Calculated properties

Calculations on substitutional Sn on the P site in B3 AlP ([defect] = 1×10²⁰ cm⁻³, q = -1, ignoring scattering from mobile carriers) with PBEsol (partly with r²SCAN force constants) + T-matrix and Boltzmann transport (remark: the same calculation in r2SCAN missed its lab check on dopants that give free carriers) yield a mean phonon-defect scattering rate from the mass change alone (1 THz) of 0.55 ns⁻¹, a mean phonon-defect scattering rate from the mass change alone (1.5 THz) of 4.4 ns⁻¹, a mean phonon-defect scattering rate from the mass change alone (2 THz) of 32 ns⁻¹, a mean phonon-defect scattering rate from the mass change alone (3 THz) of 120 ns⁻¹, a mean phonon-defect scattering rate from the mass change alone (4 THz) of 47 ns⁻¹ and a mean phonon-defect scattering rate from the mass change alone (6 THz) of 38 ns⁻¹.

With r²SCAN + T-matrix and Boltzmann transport, we obtain for substitutional Mn on the C site in 4H-SiC (space group P6_3mc, hexagonal) (4H, C(k) site, q = +2, 3 unpaired electrons, off-center Mn resembling an interstitial-vacancy pair, phonon-carrier scattering neglected, defect concentration 1×10²⁰ cm⁻³) (remark: this method missed its lab check on dopants that give free carriers; leaves out scattering by the defect's spin or reorientation) a mean phonon-defect scattering rate from the mass change alone (2 THz) of 0.18 ns⁻¹, a mean phonon-defect scattering rate from the mass change alone (3 THz) of 1.1 ns⁻¹, a mean phonon-defect scattering rate from the mass change alone (4 THz) of 4.5 ns⁻¹, a mean phonon-defect scattering rate from the mass change alone (6 THz) of 56 ns⁻¹, a mean phonon-defect scattering rate from the mass change alone (8 THz) of 120 ns⁻¹ and a mean phonon-defect scattering rate from the mass change alone (12 THz) of 49 ns⁻¹.

Calculations on substitutional Mo on the Ga site in wurtzite GaN (space group P6_3mc, hexagonal) (defect conc. 1E20/cm3, q = +1, 2 unpaired e⁻, excl. free-carrier scattering) with HSE06 (partly with r²SCAN force constants) + T-matrix and Boltzmann transport (remark: the same calculation in r2SCAN missed its lab check on dopants that give free carriers; leaves out scattering by the defect's spin or reorientation; from a small supercell, whose images affect the defect strongly) yield a mean phonon-defect scattering rate from the mass change alone (1 THz) of 0.0064 ns⁻¹, a mean phonon-defect scattering rate from the mass change alone (1.5 THz) of 0.035 ns⁻¹, a mean phonon-defect scattering rate from the mass change alone (2 THz) of 0.12 ns⁻¹, a mean phonon-defect scattering rate from the mass change alone (3 THz) of 0.94 ns⁻¹, a mean phonon-defect scattering rate from the mass change alone (4 THz) of 7.3 ns⁻¹ and a mean phonon-defect scattering rate from the mass change alone (6 THz) of 11 ns⁻¹.

With PBEsol (partly with r²SCAN force constants) + T-matrix and Boltzmann transport, we obtain for substitutional Ge on the As site in zinc-blende AlAs (space group F-43m, cubic) ([defect] = 1×10²⁰ cm⁻³, q = -1, ignoring scattering from mobile carriers) (remark: the same calculation in r2SCAN missed its lab check on dopants that give free carriers; the change in the bonds probably reaches beyond the atoms calculated) a mean phonon-defect scattering rate from the mass change alone (0.5 THz) of 1.9e-05 ns⁻¹, a mean phonon-defect scattering rate from the mass change alone (1 THz) of 0.00035 ns⁻¹, a mean phonon-defect scattering rate from the mass change alone (1.5 THz) of 0.0023 ns⁻¹, a mean phonon-defect scattering rate from the mass change alone (2 THz) of 0.014 ns⁻¹, a mean phonon-defect scattering rate from the mass change alone (3 THz) of 0.093 ns⁻¹ and a mean phonon-defect scattering rate from the mass change alone (4 THz) of 0.10 ns⁻¹.

Calculations on substitutional S on the P site in zinc-blende BP ([defect] = 1×10²⁰ cm⁻³, q = +1, ignoring scattering from mobile carriers) with HSE06 (partly with r²SCAN force constants) + T-matrix and Boltzmann transport (remark: the same calculation in r2SCAN missed its lab check on dopants that give free carriers) yield a mean phonon-defect scattering rate from the mass change alone (1.5 THz) of 4.1e-05 ns⁻¹, a mean phonon-defect scattering rate from the mass change alone (2 THz) of 0.00013 ns⁻¹, a mean phonon-defect scattering rate from the mass change alone (3 THz) of 0.00073 ns⁻¹, a mean phonon-defect scattering rate from the mass change alone (4 THz) of 0.0026 ns⁻¹, a mean phonon-defect scattering rate from the mass change alone (6 THz) of 0.022 ns⁻¹ and a mean phonon-defect scattering rate from the mass change alone (8 THz) of 0.13 ns⁻¹.

Calculations on substitutional Fe on the In site in zinc-blende InP (space group F-43m, cubic) (neutral charge state, spin moment 5 μ_B, defect density 1×10²⁰ cm⁻³) with r²SCAN + T-matrix and Boltzmann transport (remark: this method missed its lab check; leaves out scattering by the defect's spin or reorientation) yield a mean phonon-defect scattering rate from the mass change alone (0.5 THz) of 0.013 ns⁻¹, a mean phonon-defect scattering rate from the mass change alone (1 THz) of 0.26 ns⁻¹, a mean phonon-defect scattering rate from the mass change alone (1.5 THz) of 2.0 ns⁻¹, a mean phonon-defect scattering rate from the mass change alone (2 THz) of 12 ns⁻¹ and a mean phonon-defect scattering rate from the mass change alone (3 THz) of 59 ns⁻¹.

Calculations on substitutional Sb on the Al site in wurtzite AlN (space group P6_3mc, hexagonal) ([defect] = 1×10²⁰ cm⁻³, q = +2, ignoring scattering from mobile carriers) with r²SCAN + T-matrix and Boltzmann transport (remark: this method missed its lab check on dopants that give free carriers) yield a mean phonon-defect scattering rate from the mass change alone (2 THz) of 2.0 ns⁻¹, a mean phonon-defect scattering rate from the mass change alone (3 THz) of 18 ns⁻¹, a mean phonon-defect scattering rate from the mass change alone (4 THz) of 170 ns⁻¹, a mean phonon-defect scattering rate from the mass change alone (6 THz) of 140 ns⁻¹, a mean phonon-defect scattering rate from the mass change alone (8 THz) of 58 ns⁻¹ and a mean phonon-defect scattering rate from the mass change alone (12 THz) of 70 ns⁻¹.

With PBEsol (partly with r²SCAN force constants) + T-matrix and Boltzmann transport, we obtain for substitutional Si on the Al site in AlSb (space group F-43m, cubic) ([defect] = 1×10²⁰ cm⁻³, q = +1, ignoring scattering from mobile carriers) (remark: the same calculation in r2SCAN missed its lab check on dopants that give free carriers) a mean phonon-defect scattering rate from the mass change alone (0.5 THz) of 6.9e-06 ns⁻¹, a mean phonon-defect scattering rate from the mass change alone (1 THz) of 0.00015 ns⁻¹, a mean phonon-defect scattering rate from the mass change alone (1.5 THz) of 0.0023 ns⁻¹, a mean phonon-defect scattering rate from the mass change alone (2 THz) of 0.0081 ns⁻¹ and a mean phonon-defect scattering rate from the mass change alone (3 THz) of 0.0031 ns⁻¹.

Calculations on substitutional P on the O site in β-Ga2O3 (space group C2/m, monoclinic) (three-coordinate oxygen site (two Ga_tet neighbors), defect charge -1, P relaxed off-center, electron–phonon scattering not included, 1 × 10²⁰ defects per cm³) with r²SCAN + T-matrix and Boltzmann transport (remark: this method missed its lab check on dopants that give free carriers) yield a mean phonon-defect scattering rate from the mass change alone (1.5 THz) of 0.018 ns⁻¹, a mean phonon-defect scattering rate from the mass change alone (2 THz) of 0.065 ns⁻¹, a mean phonon-defect scattering rate from the mass change alone (3 THz) of 0.35 ns⁻¹, a mean phonon-defect scattering rate from the mass change alone (4 THz) of 1.4 ns⁻¹ and a mean phonon-defect scattering rate from the mass change alone (6 THz) of 14 ns⁻¹.

With PBEsol (partly with r²SCAN force constants) + T-matrix and Boltzmann transport, we obtain for Ga on B's site in BN (space group F-43m) (neutral, 1e20 defects/cm³) (remark: the same calculation in r2SCAN missed its lab check) a mean phonon-defect scattering rate from the mass change alone (3 THz) of 0.66 ns⁻¹, a mean phonon-defect scattering rate from the mass change alone (4 THz) of 2.6 ns⁻¹, a mean phonon-defect scattering rate from the mass change alone (6 THz) of 32 ns⁻¹, a mean phonon-defect scattering rate from the mass change alone (8 THz) of 400 ns⁻¹, a mean phonon-defect scattering rate from the mass change alone (12 THz) of 100 ns⁻¹ and a mean phonon-defect scattering rate from the mass change alone (16 THz) of 67 ns⁻¹.

Calculations on Mo on Ga's site in zinc-blende GaAs (space group F-43m) (charge -1, no free-carrier scattering, 1e20 defects/cm³) with HSE06 (partly with r²SCAN force constants) + T-matrix and Boltzmann transport (remark: the same calculation in r2SCAN missed its lab check on dopants that give free carriers; the change in the bonds probably reaches beyond the atoms calculated; from a small supercell, whose images affect the defect strongly) yield a mean phonon-defect scattering rate from the mass change alone (0.5 THz) of 0.0015 ns⁻¹, a mean phonon-defect scattering rate from the mass change alone (1 THz) of 0.032 ns⁻¹, a mean phonon-defect scattering rate from the mass change alone (1.5 THz) of 0.28 ns⁻¹, a mean phonon-defect scattering rate from the mass change alone (2 THz) of 2.8 ns⁻¹, a mean phonon-defect scattering rate from the mass change alone (3 THz) of 4.3 ns⁻¹ and a mean phonon-defect scattering rate from the mass change alone (4 THz) of 0.73 ns⁻¹.

With PBEsol (partly with r²SCAN force constants) + T-matrix and Boltzmann transport, we obtain for substitutional Ca on the Ga site in ZnInGaO4 (space group R3m, rhombohedral) (ordered model, q = -1, n_def = 1×10²⁰ cm⁻³, without phonon-carrier scattering) (remark: the same calculation in r2SCAN missed its lab check on dopants that give free carriers; the real, disordered material conducts heat much less well) a mean phonon-defect scattering rate from the mass change alone (0.5 THz) of 0.0011 ns⁻¹, a mean phonon-defect scattering rate from the mass change alone (1 THz) of 0.017 ns⁻¹, a mean phonon-defect scattering rate from the mass change alone (1.5 THz) of 0.087 ns⁻¹, a mean phonon-defect scattering rate from the mass change alone (2 THz) of 0.25 ns⁻¹, a mean phonon-defect scattering rate from the mass change alone (3 THz) of 0.57 ns⁻¹ and a mean phonon-defect scattering rate from the mass change alone (4 THz) of 2.7 ns⁻¹.